crystal; space group; functional; near-Fermi-level density of states (DOS, window half-width ≈ 0.2 eV) [states/eV per atom]
TiReAs₂; Pmc2₁; BLYP; 0.555